Q: What does HSE06 on r²SCAN geometries give for an In atom (bonded to 5 O at 2.06 to 2.16 Å) in amorphous indium zinc oxide with an atomic In:Zn ratio of 1:3 (defect-free, melt-quenched sample 4) (remark: such values missed their lab check, which had only other elements; a learned potential made the glass)?
A: The ¹¹⁵In quadrupolar coupling constant C_Q is 266 MHz.

Q: What does r2SCAN give for an In atom (bonded to 6 O at 2.07 to 2.43 Å) in InGaZnO4 in the amorphous state (defect-free, melt-quenched sample 8) (remark: such values missed their lab check, which had only other elements; a learned potential made the glass)?
A: The ¹¹⁵In quadrupolar coupling constant C_Q is -291 MHz and the quadrupolar asymmetry parameter ηQ is 0.54.